According to DFT-PBEsol, the band of the Si-O stretch of OH bonded to Si (the lower in wavenumber of 2 such; one mode per cell) on (0001) surface of α-quartz SiO<sub>2</sub> bearing 9.7 geminal silanols per nm² (cell area 1.4 nm²) (remark: such values missed their lab check in r2SCAN+rVV10; less sure, as it couples to atoms that were held) has a harmonic wavenumber of 876 cm-1.